First-principles data

Task: estimate the rev-vdW-DF2 result for an ordered monolayer of the phosphonic acid C4H11O3P (R-PO(OH)2 → RPO3H* + H*, R = butyl, H* on a surface anion) on rutile TiO2, clean (110) surface (molecules packed at 5.23 per nm², 2 to a cell) (remark: sensitive to the slab's thickness; not every molecule is bonded to the surface; protons moved, so the layer isn't quite the equation's product).
Answer: tail gauche bond count 0 per cell, average number of bonds to the surface 1 per molecule and average O(molecule)–Ti(surface) bond distance 2.07 Å

Task: estimate the rev-vdW-DF2 result for an ordered monolayer of the alcohol C10H5F17O (R-OH → RO* + ½ H2, R = 1H,1H,2H,2H-perfluorodecyl) on pristine (111) facet of Ni (molecules packed at 2.75 per nm², 1 to a cell).
Answer: tail gauche bond count 0 per cell, average number of bonds to the surface 3 per molecule and average O(molecule)–Ni(surface) bond distance 1.95 Å

Task: estimate the rev-vdW-DF2 result for an ordered monolayer of the carboxylic acid C19H38O2 (R-COOH → RCOO* + H*, R = octadecyl, H* on a surface anion) on pristine α-Al2O3(1-102) (molecules packed at 2.74 per nm², 2 to a cell).
Answer: tail gauche bond count 0 per cell, average number of bonds to the surface 2 per molecule and average O(molecule)–Al(surface) bond distance 1.91 Å

Task: estimate the rev-vdW-DF2 result for an ordered monolayer of the thiol C8H18S (R-SH → RS* + ½ H2, R = octyl) on pristine (0001) facet of Re (molecules packed at 3.81 per nm², 1 to a cell).
Answer: tail gauche bond count 0 per cell, average number of bonds to the surface 3 per molecule and average S(molecule)–Re(surface) bond distance 2.63 Å